Calculated properties

Within HSE06+D3, a sheet of SbAsTe3 (Pnma) (2 layers) is found to have a calculated electronic band gap of 1.02 eV.